First-principles data

orthorhombic Pb3O4 / r²SCAN+rVV10 / formation energy -1.2 eV per atom; vs experiment: Pb3O4 (P42/mbc): formation enthalpy -176 kcal/mol (298 K)
Rh2Si (rhodium silicide) in Pnma, no. 62 / DFT-r2SCAN / formation energy -0.7 eV per atom